| Crystal | Space group | System | Method | Remark | Total energy per atom referenced to zero strain [meV/atom] |
|---|---|---|---|---|---|
| BaEu2Cu6Al3 | C2/m | +2.4% biaxial strain in the (010) plane | DFT-PBEsol | doubtful | 8.433 |